Computed values

- Ag4Sb3Se8 in R-3m: r²SCAN+rVV10 mean Bader basin volume (Ag) 20.6 Å³, mean Bader basin volume (Sb) 20.7 Å³, mean Bader basin volume (Se) 28.9 Å³
- MgRuSi in Pnma: DFT (r2SCAN) mean Bader basin volume (Mg) 5.7 Å³, mean Bader basin volume (Ru) 23.6 Å³, mean Bader basin volume (Si) 16.5 Å³
- Rh₃Ru in P4/mmm: DFT (r2SCAN) mean Bader basin volume (Ru) 13.3 Å³, mean Bader basin volume (Rh) 13.8 Å³
- Ag₂NiS₆Ti₂ in P-31m: DFT (r2SCAN) mean Bader basin volume (Ag) 18.2 Å³, mean Bader basin volume (Ni) 10.2 Å³, mean Bader basin volume (Ti) 8.8 Å³, mean Bader basin volume (S) 23.1 Å³
- GaNbO4 in C2/m: DFT (r2SCAN) mean Bader basin volume (Ga) 7.1 Å³, mean Bader basin volume (Nb) 9.6 Å³, mean Bader basin volume (O) 14.2 Å³
- Ga₈Zn in I4/mmm: DFT (r2SCAN) mean Bader basin volume (Zn) 16.1 Å³, mean Bader basin volume (Ga) 18.1 Å³
- AsRb₃ in P6₃/mmc: r²SCAN+rVV10 mean Bader basin volume (Rb) 34.5 Å³, mean Bader basin volume (As) 62.9 Å³
- Ca₆OSn₂ in P-3m1: DFT (r2SCAN) mean Bader basin volume (Ca) 16.2 Å³, mean Bader basin volume (Sn) 57.6 Å³, mean Bader basin volume (O) 15.8 Å³
- FeRu₄Sc₃ in P4/mmm: DFT (r2SCAN) mean Bader basin volume (Sc) 9.8 Å³, mean Bader basin volume (Fe) 11.1 Å³, mean Bader basin volume (Ru) 20.8 Å³
- Mg2Zn3Ga4 in Fmmm: DFT (r2SCAN) mean Bader basin volume (Mg) 6.7 Å³, mean Bader basin volume (Zn) 18.0 Å³, mean Bader basin volume (Ga) 21.6 Å³
- AlO₃Ti in P1: r²SCAN+U mean Bader basin volume (Al) 3.2 Å³, mean Bader basin volume (Ti) 8.1 Å³, mean Bader basin volume (O) 12.3 Å³
- Ag3Au2Br8 in P-1: r²SCAN+rVV10 mean Bader basin volume (Ag) 20.5 Å³, mean Bader basin volume (Au) 22.7 Å³, mean Bader basin volume (Br) 30.0 Å³
- C₁₈H₁₈Cl₂F₄N₂Pd in P-1: r²SCAN+rVV10 mean Bader basin volume (N) 11.7 Å³, mean Bader basin volume (H) 6.3 Å³, mean Bader basin volume (Pd) 17.6 Å³, mean Bader basin volume (C) 9.7 Å³, mean Bader basin volume (Cl) 33.1 Å³, mean Bader basin volume (F) 15.9 Å³
- CuLaSSrTe₂ in Cmcm: r²SCAN+rVV10 mean Bader basin volume (Sr) 20.1 Å³, mean Bader basin volume (La) 21.5 Å³, mean Bader basin volume (Cu) 16.0 Å³, mean Bader basin volume (Te) 40.9 Å³, mean Bader basin volume (S) 28.4 Å³
- CaCl₂O₄ in Ccce: r²SCAN+rVV10 mean Bader basin volume (Ca) 11.8 Å³, mean Bader basin volume (Cl) 16.4 Å³, mean Bader basin volume (O) 13.4 Å³
- Br₆CsPuY in P-31c: r²SCAN+U mean Bader basin volume (Cs) 41.1 Å³, mean Bader basin volume (Y) 15.0 Å³, mean Bader basin volume (Pu) 25.4 Å³, mean Bader basin volume (Br) 43.5 Å³
- CsCdPuCl6 in Imma: r²SCAN+U mean Bader basin volume (Cs) 43.7 Å³, mean Bader basin volume (Cd) 15.9 Å³, mean Bader basin volume (Pu) 20.8 Å³, mean Bader basin volume (Cl) 34.4 Å³
- Pt₂SbY₅ in I4/mcm: DFT (r2SCAN) mean Bader basin volume (Y) 18.2 Å³, mean Bader basin volume (Pt) 34.3 Å³, mean Bader basin volume (Sb) 43.6 Å³
- CoGa₂Zr₂ in C2/m: DFT (r2SCAN) mean Bader basin volume (Zr) 15.4 Å³, mean Bader basin volume (Co) 16.7 Å³, mean Bader basin volume (Ga) 19.5 Å³
- B₄CuLu₂O₁₀ in P2₁/c: r²SCAN+U mean Bader basin volume (Lu) 11.5 Å³, mean Bader basin volume (Cu) 8.8 Å³, mean Bader basin volume (B) 1.2 Å³, mean Bader basin volume (O) 11.4 Å³
- LaSc2Ga6 in P6/mmm: DFT (r2SCAN) mean Bader basin volume (La) 22.1 Å³, mean Bader basin volume (Sc) 13.6 Å³, mean Bader basin volume (Ga) 22.5 Å³
- As₄Ca₂Ni₃Rh in P-4m2: DFT (r2SCAN) mean Bader basin volume (Ca) 13.0 Å³, mean Bader basin volume (Ni) 13.7 Å³, mean Bader basin volume (Rh) 19.0 Å³, mean Bader basin volume (As) 19.9 Å³
- BiPb₂Se₆Tl₃ in C2/m: r²SCAN+rVV10 mean Bader basin volume (Tl) 27.0 Å³, mean Bader basin volume (Pb) 25.0 Å³, mean Bader basin volume (Bi) 24.2 Å³, mean Bader basin volume (Se) 30.8 Å³
- C15 Bi₂Cs: r²SCAN+rVV10 mean Bader basin volume (Cs) 36.0 Å³, mean Bader basin volume (Bi) 38.8 Å³
- Rb2TcClF5 in I4mm: DFT (r2SCAN) mean Bader basin volume (Rb) 26.8 Å³, mean Bader basin volume (Tc) 10.5 Å³, mean Bader basin volume (Cl) 28.2 Å³, mean Bader basin volume (F) 16.8 Å³
- Cs₆F₅H in C2/m: r²SCAN+rVV10 mean Bader basin volume (Cs) 36.2 Å³, mean Bader basin volume (H) 17.3 Å³, mean Bader basin volume (F) 17.7 Å³
- NiAl12 in Im-3: DFT (r2SCAN) mean Bader basin volume (Ni) 20.1 Å³, mean Bader basin volume (Al) 15.5 Å³
- F₈Li₂SrY in I-4: DFT (r2SCAN) mean Bader basin volume (Li) 3.0 Å³, mean Bader basin volume (Sr) 15.8 Å³, mean Bader basin volume (Y) 11.6 Å³, mean Bader basin volume (F) 15.2 Å³
- PtRhRu₂ in P4mm: DFT (r2SCAN) mean Bader basin volume (Ru) 13.2 Å³, mean Bader basin volume (Rh) 13.8 Å³, mean Bader basin volume (Pt) 15.7 Å³
- Mn₂Sb₃ in R-3c: DFT (r2SCAN) mean Bader basin volume (Mn) 13.5 Å³, mean Bader basin volume (Sb) 30.0 Å³
- Ag₃Ba₅ in I4/mcm: DFT (r2SCAN) mean Bader basin volume (Ba) 38.4 Å³, mean Bader basin volume (Ag) 46.0 Å³
- GeMnO₆Rh in P4₂nm: r²SCAN+U mean Bader basin volume (Mn) 6.7 Å³, mean Bader basin volume (Rh) 10.5 Å³, mean Bader basin volume (Ge) 6.0 Å³, mean Bader basin volume (O) 10.7 Å³